Simulation summary

| compound | space group | system | theory | total magnetic moment per atom [μB/atom] |
|---|---|---|---|---|
| CrPt$_5$ | Pm | under uniaxial strain of -1.2% in the [010] direction | HSE03 | 0.0 |